[WC] TaNb3S8 [Cmmm], (100) surface, 4.2 Å film (remark: doubtful): DOS within ~0.2 eV of EF = 0.837 states/eV per atom
[r²SCAN] MoRu3 [P63/mmc]: DOS within ~0.2 eV of EF = 0.941 states/eV per atom
[PBE+D3(BJ)] Hf2S2Se4Ta [Cm], 2D sheet, 2-layer: DOS within ~0.2 eV of EF = 0.308 states/eV per atom
[PBE+D3(BJ)] 2H-tantalum(IV) sulfide, 2D sheet, 3-layer: DOS within ~0.2 eV of EF = 0.737 states/eV per atom
[PBE] Al2CoCu, (110) surface slab, ~10 Å thick: DOS within ~0.2 eV of EF = 0.478 states/eV per atom, largest local magnetic moment (spin contribution) = 0.476 μ_B
[PBE] antifluorite diiridium phosphide, (111) surface, 12.9-Å-thick slab: DOS within ~0.2 eV of EF = 0.420 states/eV per atom
[PBEsol] GeMoSi [I4mm], (110) surface, 4.6-Å-thick slab: DOS within ~0.2 eV of EF = 0.755 states/eV per atom
[LDA (VWN)] CdI2-type titanium ditelluride: DOS within ~0.2 eV of EF = 0.487 states/eV per atom, ⟨vF⟩ = 4.494 10⁵ m/s